Computed values

compound; system; theory; remark; result
cleavage of the Mo–O bond by the oxygen atom of NH2OH in a MoO2(OH)-OMoO2OH cluster representing MoO3 in water; 1 M etchant, 3 more waters treated explicitly, bond from the metal to the incoming group forms first; LC-ωPBE-D3(BJ)/SMD//B3LYP-D4; "this method missed its lab check; the change with temperature is unreliable; rough, as its top isn't a saddle; the metal has fewer neighbors than in many solids, so may react far more easily than its film; the metal may hold too few waters; ωB97M-V's barriers on metals are below measured ones; forms with a further bridge, which can be much lower, were left out"; log10 k (Eyring, per bond, k in s⁻¹, 80 °C, 1 M etchant) 6.3
the aqueous cleavage of the Si-O bond of Si(CH2NH2)(OH)2-OSiH3 (a cluster model of a low-k film or a silane's monolayer) by water; 3 further explicit waters, in pure water, associative path; PBE0-D3(BJ)/SMD//B3LYP-D4; "this method missed its lab check; the change with temperature is unreliable"; "decadic logarithm of the Eyring–Polanyi rate per bond in s⁻¹ at 80 °C in neat water 4.7; decadic logarithm of the Eyring–Polanyi rate per bond in s⁻¹ at 160 °C in neat water 6.1"
HF2⁻-induced splitting of YCl2(H2O)-OY(OH)2(H2O) (Y2O3 model cluster) at its Y–O bond under aqueous conditions; 1 M etchant, 3 more waters treated explicitly, bond from the metal to the incoming group forms first; PBE0-D3(BJ)/SMD//B3LYP-D4; "this method missed its lab check; the change with temperature is unreliable; the metal has fewer neighbors than in many solids, so may react far more easily than its film; the metal may hold too few waters; ωB97M-V's barriers on metals are below measured ones; forms with a further bridge, which can be much lower, were left out"; log10 k (Eyring, per bond, k in s⁻¹, 80 °C, 1 M etchant) 6.6
aqueous cleavage of the Si-Si bond of SiF-Si under the dimer of a nine-atom cage cut from Si(100) and capped with H (a cluster model of silicon) by F⁻; 1 M etchant, 3 more waters treated explicitly, associative channel; PBE0-D3(BJ)/SMD//B3LYP-D4; "this method missed its lab check; the change with temperature is unreliable; rough, as its top isn't a saddle"; log10 k (Eyring, per bond, k in s⁻¹, 80 °C, 1 M etchant) -0.3
aqueous cleavage of the Sn-O bond of Sn(OH)3-OIn(OH)2(H2O) (a cluster model of an oxide of In, Ga, Zn or Sn, such as IGZO or ITO) by H3PO4; 1 M etchant, 3 more waters treated explicitly, bond from the metal to the incoming group forms first; LC-ωPBE-D3(BJ)/SMD//B3LYP-D4; "this method missed its lab check; the change with temperature is unreliable; the metal has fewer neighbors than in many solids, so may react far more easily than its film; the metal may hold too few waters; ωB97M-V's barriers on metals are below measured ones; forms with a further bridge, which can be much lower, were left out"; "log10 k (Eyring, per bond, k in s⁻¹, 80 °C, 1 M etchant) 2.3; log10 k (Eyring, per bond, k in s⁻¹, 160 °C, 1 M etchant) 4.2"
the aqueous cleavage of the Si-O bond of SiF3-OSi(NH2)3 (a cluster model of silicon oxynitride) by OH⁻; 3 further explicit waters, etchant at 1 mol/L, associative path; PBE0-D3(BJ)/SMD//B3LYP-D4; "this method missed its lab check; the change with temperature is unreliable"; log10 k (Eyring, per bond, k in s⁻¹, 80 °C, 1 M etchant) 3.6
aqueous Si-N acid hydrolysis of Si(NH2)2F-NHSiH3 (SiN cluster model) with H3O⁺; 1 M etchant, 4 more waters treated explicitly, associative channel; r2SCAN-D4/SMD//B3LYP-D4; "this method missed its lab check; the change with temperature is unreliable; probably overstates the barrier, as another protonated group would leave first; ωB97M-V's Si-N barriers are far below those from measured etch rates"; "log10 k (Eyring, per bond, k in s⁻¹, 80 °C, 1 M etchant) 8.3; log10 k (Eyring, per bond, k in s⁻¹, 160 °C, 1 M etchant) 8.3"
low-k OSG Si-O scission by HF2⁻(aq) with NH4⁺(aq) (cluster model Si(CH3)(OH)2-OSiH3); 3 extra explicit H2O, [preassociated etchant] = 1 M, associative mechanism; r2SCAN-D4/SMD//B3LYP-D4; "this method missed its lab check; the change with temperature is unreliable"; log10(k_Eyring/s⁻¹) per bond at 80 °C with 1 mol/L pre-associated etchant 2.1